First-principles data

crystal & space group & case & functional & remark & result \\
\hline
Ge$_{2}$C & P3m1, trigonal & under 2 GPa & PBEsol & doubtful: the k-mesh, or the interpolation on it, may be too coarse & average nearest-neighbor distance 2.089 Å; longest Ge bond length in the first coordination shell 2.769 Å \\
LiSrAlF6 & P-31c & on the lattice of LiCaAlF6 & PBE & - & average nearest-neighbor distance 1.895 Å; mean distance d$_{avg}$ of the 6 nearest atoms from the Sr site 2.378 Å \\
ordered In$_{0.25}$Ga$_{0.75}$Sb & Pm, monoclinic & [001] axis strained by -4.5%, remaining dimensions unchanged & PBE & - & average nearest-neighbor distance 2.661 Å; shortest center-to-vertex distance in the Sb coordination polyhedron 2.614 Å; longest Sb bond length in the first coordination shell 2.824 Å \\
SbAsF6 & Pm & +1.8% shear strain between [100] and [010] & PBE+D3(BJ) & - & average nearest-neighbor distance 1.880 Å; shortest center-to-vertex distance in the F coordination polyhedron 1.784 Å \\
CsSb2Se6 & Fd-3m & on the lattice of CsW2Se6 & PBE & - & average nearest-neighbor distance 2.781 Å; mean distance d$_{avg}$ of the 6 nearest atoms from the Sb site 2.663 Å \\
ZnGeO3 & R3c & on the lattice of ZnSnO3 & PBE & - & average nearest-neighbor distance 1.924 Å; mean distance d$_{avg}$ of the 6 nearest atoms from the Ge site 2.101 Å \\
HfPtSe2Te2 & - & sheet & r2SCAN & - & average nearest-neighbor distance 2.608 Å; thickness d from the bottommost to the topmost atom 3.372 Å; lattice parameter along the a axis 3.847 Å; lattice constant b 6.456 Å; mean distance d$_{avg}$ of the 8 nearest atoms from the Hf site 2.895 Å \\
Zr$_{2}$TiS$_{4}$Se$_{2}$ & - & nanosheet & PBE & - & average nearest-neighbor distance 2.529 Å; thickness d from the bottommost to the topmost atom 3.290 Å; lattice parameter along the a axis 3.645 Å; lattice constant b 18.88 Å; mean distance d$_{avg}$ of the 6 nearest atoms from the Zr site 2.607 Å \\
SnSe & - & sheet, +1% biaxial strain in its plane & PBE & - & average nearest-neighbor distance 2.722 Å; thickness d from the bottommost to the topmost atom 2.757 Å; shortest center-to-vertex distance in the Se coordination polyhedron 2.722 Å \\
ZrHfNi$_{4}$Si$_{4}$ & Cmmm, orthorhombic & [010] axis strained by +1%, remaining dimensions unchanged & PBEsol & - & average nearest-neighbor distance 2.377 Å; shortest center-to-vertex distance in the Zr coordination polyhedron 2.875 Å; longest Zr bond length in the first coordination shell 3.060 Å \\
Al$_{3}$Cu$_{4}$PtRu$_{4}$ & Cm, monoclinic & (001) plane strained biaxially by +2%, remaining dimensions unchanged & PBE & - & average nearest-neighbor distance 2.455 Å; shortest center-to-vertex distance in the Pt coordination polyhedron 2.406 Å; longest Pt bond length in the first coordination shell 2.638 Å \\
MoW$_{2}$O$_{9}$ & P-3m1, trigonal & [0001] axis strained by +3%, remaining dimensions unchanged & r2SCAN & - & average nearest-neighbor distance 1.919 Å; shortest center-to-vertex distance in the Mo coordination polyhedron 1.917 Å; longest Mo bond length in the first coordination shell 1.917 Å \\
ZrHfGe$_{2}$O$_{8}$ & I-4m2, tetragonal & in the HfZrSi$_{2}$O$_{8}$ lattice & PBEsol & - & average nearest-neighbor distance 1.771 Å; mean distance d$_{avg}$ of the 4 nearest atoms from the Ge site 1.710 Å \\
zincochromite (zinc chromite) & - & (001) plane strained biaxially by +2.4%, remaining dimensions unchanged & PBEsol & not the ground state & average nearest-neighbor distance 2.000 Å; shortest center-to-vertex distance in the Zn coordination polyhedron 2.013 Å; longest Zn bond length in the first coordination shell 2.013 Å \\
BiTe & P-3m1 & +4.5% shear strain between [0001] and [1-100] & PBE+D3(BJ) & - & average nearest-neighbor distance 3.071 Å; shortest center-to-vertex distance in the Bi coordination polyhedron 3.043 Å; longest Bi bond length in the first coordination shell 3.265 Å \\
GeTiO4 & P-4m2 & on the lattice of GeSnO4 & PBEsol & - & average nearest-neighbor distance 1.881 Å; mean distance d$_{avg}$ of the 4 nearest atoms from the Ti site 1.879 Å \\